Task: estimate the optB88-vdW//rev-vdW-DF2 result for the reaction Rh(MeCp)(chd)* → Rh(chd)* + (MeCp)* on Rh(111) precovered with 10.2 H per nm² (1.57 nm² cell, chd: 1,3-cyclohexadiene) (remark: the same calculation in rev-vdW-DF2 missed its lab check on clean surfaces' barriers; the path may rise further; only an estimate, as no saddle converged).
Answer: transition-state energy relative to the adsorbed reactant 0.54 eV

Task: estimate the RPBE//rev-vdW-DF2 result for the reaction Ru(dmbd)(CO)3* → Ru(dmbd)(CO)2* + CO* on Al-terminated RuAl(100) precovered with 14.9 Al per nm² (1.61 nm² cell, dmbd: 2,3-dimethylbutadiene) (remark: the surface itself rearranges; an adsorbed state may be short-lived; the saddle has no imaginary mode on a rigid slab; the layer is metastable; the saddle is mainly another motion than the bond's breaking; the reactant is unbound in this method, so this means little).
Answer: transition-state energy relative to the adsorbed reactant 0.54 eV

Q: What does rev-vdW-DF2 give for the reaction SiH3Cl* → SiH3* + Cl* on Si-terminated MnP-type RhSi(011) (axes b < a < c) precovered with 12.6 Si per nm² (1.58 nm² cell) (remark: this method missed its lab check on clean surfaces' barriers; the search may have missed a lower arrangement of the layer)?
A: The transition-state energy relative to the adsorbed reactant is 0.46 eV and the ETS relative to the gas-phase reactant is 0.11 eV.

Task: estimate the optB88-vdW//rev-vdW-DF2 result for the reaction cyclo[C(CH3)(SiH)CHCHCHCH]* → (MeCp)* + SiH* on Si-terminated ZrSi2(021) (axes c < a < b) (remark: the same calculation in rev-vdW-DF2 missed its lab check).
Answer: transition-state energy relative to the adsorbed reactant 0.27 eV